Calculations on Ba2MgPd4Sb3 (P-4m2) with r²SCAN yield a permittivity at 633 nm (ε1) of -3.8 and a permittivity at 633 nm (ε2) of 9.4.
Calculations on intermetallic CaCoGa4 (Pmma) with r²SCAN yield a permittivity at 633 nm (ε1) of 4.1 and a permittivity at 633 nm (ε2) of 35.
With r²SCAN, we obtain for intermetallic RhPdAl2 (P4/mmm) a permittivity at 633 nm (ε1) of -2.7 and a permittivity at 633 nm (ε2) of 6.9.
With r²SCAN, we obtain for AgCuSe4 (silver copper selenide) (P2/c) a permittivity at 633 nm (ε1) of 6.8 and a permittivity at 633 nm (ε2) of 8.1.
Calculations on NdRhSi2 (neodymium rhodium silicide) (Cmcm) with r²SCAN yield a permittivity at 633 nm (ε1) of 1.8 and a permittivity at 633 nm (ε2) of 13.
Calculations on intermetallic CrCo2Ni (P4/mmm) with r²SCAN yield a permittivity at 633 nm (ε1) of -0.75 and a permittivity at 633 nm (ε2) of 48.
Calculations on ZrNb3B4 (Pmm2) with r²SCAN yield a permittivity at 633 nm (ε1) of 3.2 and a permittivity at 633 nm (ε2) of 19.
With r²SCAN, we obtain for V6GeP (Pm-3) a permittivity at 633 nm (ε1) of 4.7 and a permittivity at 633 nm (ε2) of 34.
Calculations on intermetallic La4Pt3Cu (Pmm2) with r²SCAN yield a permittivity at 633 nm (ε1) of 0.92 and a permittivity at 633 nm (ε2) of 11.
With r²SCAN, we obtain for intermetallic CaMgZnAl (F-43m) a permittivity at 633 nm (ε1) of -18 and a permittivity at 633 nm (ε2) of 22.
Calculations on intermetallic PdAu2Sn4 (C2/m) with r²SCAN yield a permittivity at 633 nm (ε1) of -16 and a permittivity at 633 nm (ε2) of 28.
Calculations on Ba2CuAg3Sb4 (barium copper silver antimonide) (P-4m2) with r²SCAN+rVV10 yield a permittivity at 633 nm (ε1) of 11 and a permittivity at 633 nm (ε2) of 9.8.
With r²SCAN, we obtain for intermetallic La2CoAgIn (P4/mmm) a permittivity at 633 nm (ε1) of -4.6 and a permittivity at 633 nm (ε2) of 14.
With r²SCAN, we obtain for La2C2Te (C2/c) a permittivity at 633 nm (ε1) of 3.0 and a permittivity at 633 nm (ε2) of 8.8.
With r²SCAN, we obtain for intermetallic Ti4Pt5Al (P4/mmm) a permittivity at 633 nm (ε1) of -0.23 and a permittivity at 633 nm (ε2) of 21.
Calculations on HfCo2SiB (I4mm) with r²SCAN yield a permittivity at 633 nm (ε1) of -2.7 and a permittivity at 633 nm (ε2) of 20.
Calculations on Au8InSi2 (gold indium silicide) (C2/m) with r²SCAN yield a permittivity at 633 nm (ε1) of -13 and a permittivity at 633 nm (ε2) of 22.
With r²SCAN+rVV10, we obtain for Sr3Sb2O (Cmcm) a permittivity at 633 nm (ε1) of 2.0 and a permittivity at 633 nm (ε2) of 0.91.
Calculations on intermetallic La3AgAl2 (P4/mmm) with r²SCAN yield a permittivity at 633 nm (ε1) of -9.6 and a permittivity at 633 nm (ε2) of 23.
With r²SCAN, we obtain for intermetallic Sr2NiSn8 (P4/mmm) a permittivity at 633 nm (ε1) of -23 and a permittivity at 633 nm (ε2) of 23.
With r²SCAN, we obtain for LaNi2Al (Pmmn) a permittivity at 633 nm (ε1) of -4.7 and a permittivity at 633 nm (ε2) of 17.
Calculations on Zr2BiS (zirconium bismuth sulfide) (R3m) with r²SCAN yield a permittivity at 633 nm (ε1) of 0.88 and a permittivity at 633 nm (ε2) of 24.
Calculations on Nb6CP2 (P21/c) with r²SCAN yield a permittivity at 633 nm (ε1) of 1.8 and a permittivity at 633 nm (ε2) of 25.
With r²SCAN, we obtain for intermetallic Sc6InGa2 (Immm) a permittivity at 633 nm (ε1) of -3.4 and a permittivity at 633 nm (ε2) of 16.